Calculated properties

- F-43m phase of InP with Si-for-In substitution at 6.25% of the In positions (doping level 1.2×10²¹ cm⁻³), ordered doping with neutral centers, lattice parameters constrained to undoped r2SCAN+rVV10 values, excluding spin-orbit coupling: LAK on r2SCAN geometries (remark: the same calculation in HSE06 missed its lab check; the sampled k-points may miss some valleys) Fermi level position with respect to the valence band edge (E_F − E_v) 2.293 eV, optical band gap widening 0.793 eV
- gas-phase dissociation Ga(Me-amd) → Ga + Me-amd, Me-amd: N,N'-dimethylacetamidinato: CCSD(T)//ωB97X-D3(BJ) (remark: not checked against measurements) bond dissociation energy at 0 K 3.70 eV
- oxygen vacancy (V_O) in a-Ga₂O₃: HSE06 (relaxed in HSE06) (remark: a learned potential made the glass; probably too shallow; leaves out levels buried in the valence band) inter-site standard deviation of the occupied defect-state Kohn-Sham eigenvalue, charge 0 0.36 eV
- clean Co(0001) surface, Pt atom (in C7H10Pt; bonded to 3 C, and to 3 Co of the surface) of reacted Pt(MeCp)Me3 (split into C7H10Pt (on Co) and 2 × CH3 (on Co)), areal coverage of 1.19 per square nanometer: RPBE ΔSCF on r2SCAN+rVV10 geometries (remark: its lab check passed, but had no case like this; its calibration, in a metal, may not carry over; other products may be lower; less sure for a transition metal in a compound) E_B(Pt 4f7/2) (E_F = 0, calibrated to one experimental line) 71.33 eV